DFT results

Within optB88-vdW//rev-vdW-DF2, SiHI(ads) → SiI(ads) + H(ads) on Ti₅Si₃(0001) with mixed Si/Ti termination (remark: the same calculation in rev-vdW-DF2 missed its lab check; the program warned about an electronic state) is found to have an activation energy from the adsorbed reactant of 0.91 eV. Within HSE06 on r2SCAN geometries, an O atom (neighbours Zn at 1.96 Å (which has 4 O), Zn at 1.98 Å (4 O), In at 2.14 Å (5 O), In at 2.46 Å (5 O); 3.73 Å from the defect) at an O vacancy (charge +2; the missing O was bonded to 5 Zn; nearest metals Zn at 2.0 Å, Zn at 2.1 Å, Zn at 2.1 Å, Zn at 2.5 Å and Zn at 2.5 Å) in a-InZnO (In:Zn = 1:2) (remark: such values missed their lab check; a learned potential made the glass; includes a lasting rearrangement of the glass) is found to have a ¹⁷O quadrupolar coupling constant C_Q of -1.35 MHz and an EFG asymmetry parameter η of 0.67. Within r2SCAN, the Ta_Mo-H_i pair in molybdenum (space group Im3̄m, no. 229) (108-site supercell, 2.85 Å apart, sharing 2 host neighbours, H beside 4 Mo) is found to have a closest H-Mo contact of 1.84 Å. A zinc–fluorine defect pair (Zn_Al–F_O) in corundum (aluminum(III) oxide) (charge -1, spin 1/2, about C1 symmetry, nucleus: O with 3 Al at 1.81 to 1.90 Å and 1 Zn at 1.93 Å, 1.93 Å from the atom with the most spin) was studied in HSE06 (remark: this charge is never the stable one), where its atomic p spin population ρp (PAW sphere) equals 0.029 electrons.